Task: estimate the r²SCAN result for a regular Si-Si bond with 2 added F atoms near the SiO2/Si0.75Ge0.25(001) interface, Si0.75Ge0.25 strained to Si (in the Si0.75Ge0.25, 1.5 Å away from interface 1) (remark: one site in one model; one charge is only metastable; includes a wider rearrangement of the stack; the same calculation in HSE06 missed its lab check).
Answer: ε(+2/+1) − E_VBM, Si0.75Ge0.25 -0.22 eV

Task: estimate the HSE result for B on Si's site with added H near the interface of pseudomorphic Si0.75Ge0.25 on Si(001) (7.5 Å on the silicon side of interface no. 1) (remark: one site in one model; one charge is only metastable; the passivant doesn't stay bonded at the defect; this method missed its lab check).
Answer: ε(0/-1) − E_VBM, Si0.75Ge0.25 1.67 eV and ε(0/-2) − E_VBM, Si0.75Ge0.25 1.06 eV

Task: estimate the HSE result for interstitial germanium close to the interface of a HfO2/SiO2 bilayer on (001)-oriented Si0.75Ge0.25 biaxially strained to the Si lattice constant (2.3 Å into the amorphous SiO2 from interface 4, the lower (001) face of Si0.75Ge0.25 against SiO2, bonded to 3 O at charge +2, bonded to 1 H + 1 O + 1 Si at charge 0) (remark: one site in one model; one charge is only metastable; the defect moves or rebonds away from this site; this method missed its lab check).
Answer: ε(+1/0) − E_VBM, Si0.75Ge0.25 -0.78 eV, trap depth below the Si0.75Ge0.25 conduction band edge, +1/0 transition 1.69 eV, trap energy E_T − E_V for the +1/0 transition, with respect to the a-HfO2 valence band 2.73 eV, trap depth below the conduction band of amorphous HfO2, +1/0 transition 2.82 eV, trap energy E_T − E_V for the +1/0 transition, with respect to the a-SiO2 valence band 3.33 eV and trap depth below the conduction band of amorphous SiO2, +1/0 transition 4.14 eV